CSiW2 (P-6m2) was studied in GGA-PBEsol, where its θD from elastic constants equals 514.8 K.

Within GGA-PBEsol, AlB2-type zirconium boride is found to have a θD from elastic constants of 942.1 K. In experiments on it, the Debye temperature is 585 K (calorimetric, low temperature, acoustic modes only convention, low-temperature heat capacity).

Within GGA-PBEsol, BeCd2Se3 (I-4m2) is found to have a θD from elastic constants of 227.1 K.

bcc elemental tantalum was studied in GGA-PBE, where its θD from elastic constants equals 256.7 K. As measured, Ta (Im-3m) has a Debye temperature of 231 K (calorimetric).

rock salt zinc monosulfide (Fm-3m) was studied in GGA-PBEsol, where its θD from elastic constants equals 417.9 K. In the lab, ZnS (phase not stated) shows a Debye temperature of 309 K (from elastic constants).

N2TaTi (P-6m2) was studied in r2SCAN meta-GGA, where its θD from elastic constants equals 629.3 K.

Within r2SCAN meta-GGA, TaNbC2 (P-4m2) is found to have a θD from elastic constants of 427.6 K.

AlCuNi (P3m1) was studied in DFT-LDA, where its θD from elastic constants equals 439.9 K.

Within r2SCAN meta-GGA, AsIn2P (R-3m) is found to have a θD from elastic constants of 282.5 K.

Within r2SCAN meta-GGA, TaWC (P3m1) is found to have a θD from elastic constants of 463.9 K.

RbCl (rubidium chloride) (R-3m) was studied in PET-OMAD-S (machine-learned potential), where its θD from elastic constants equals 195.4 K. When RbCl (NaCl structure, Fm-3m) is measured, the Debye temperature is 161.5 K (from elastic constants, zero pressure).

TaMo2 (I4/mmm) was studied in r2SCAN meta-GGA, where its θD from elastic constants equals 396.0 K.